First-principles data

Crystal; Space group; Case; Functional; Unit-cell parameter a [Å]; Unit-cell parameter c [Å]; ⟨dNN⟩ (dopant site, 6-fold coordination) [Å]; per-atom volume change ΔV/V0 [%]
Mg2Zr3O8; P63mc; Ta substituting for Zr, 1 in 6; PBE; 6.339; 9.510; 2.064; -0.726